DFT results

Calculations on Sc5MgCu4 (No. 123) with r²SCAN yield a color coordinate L* of 75, a redness (a*) of -2, a yellowness (b*) of 18 and a CIE 1976 a,b chroma of 18.